Computed values

Compound & Case & Theory & Remark & C_Q (e²qQ/h) of ¹⁷O [MHz] \\
\hline
am-InGaZnO4 & O atom (bonded to 3 In and 1 Ga; 2.72 Å from the defect) at interstitial H (charge -1; as a hydroxyl; nearest metals Zn at 2.5 Å, Ga at 2.6 Å, Ga at 2.6 Å, Zn at 2.7 Å and In at 3.0 Å) & LAK on r²SCAN geometries & such values missed their lab check; a learned potential made the glass; it may ionize in a larger cell; metals trap two of the electrons, and in HSE06 such forms are almost never as stable as charge +1; includes a lasting rearrangement of the glass & 1.45 \\